Computed values

crystal; case; functional; remark; lower bound on the base-10 logarithm of the uptake rate on Ru(0001) relative to SiOCH at 150 °C; maximum log10 ratio of uptake rates, Ru(0001) over SiOCH, at 150 °C (upper bound)
Ru(0001) (bare) versus SiOCH, represented by methylated amorphous SiO2 with 2.8 Si–CH3 and 1.4 OH per nm²; "initial uptake of bis(ethylcyclopentadienyl)ruthenium after the inhibitor 2,2,6,6-tetramethyl-3,5-heptanedione (enol) (100 Pa; a layer with a one-molecule gap in each cell wherever it stays), precursor partial pressure 10 Pa"; transition-state theory on rev-vdW-DF2//r²SCAN+rVV10 (no better than guessing on published processes); "this method missed its lab check on sticking probabilities; first steps on ideal surfaces, not a film's selectivity; one patch of a glass that a learned potential made; the limits are for a further step that takes 1 s or no time; the slab may have a lower form; this approach missed its lab check on selectivity; uptake on Ru(0001) is rough; uptake on SiOCH may be too high"; 18.2; 21.1